Calculated properties

When CrSbO4 (Cmmm) is calculated with r2SCAN+U, the E_f is -2.0 eV per atom.
We ran r2SCANh on pyrite-type ZnSe2 (Pa-3) and found that its E_f is -0.5 eV per atom.